Calculated properties

Task: estimate the PBEsol result for TaNbC2 in P-6m2.
Answer: density of states within about 0.2 eV of the Fermi level 0.810 states/eV per atom, mean Fermi velocity 3.403 10⁵ m/s, shear modulus (Hill average) 126.7 GPa, Young's modulus (Hill average) 333.1 GPa, elastic constant C11 507.1 GPa and elastic constant C12 186.1 GPa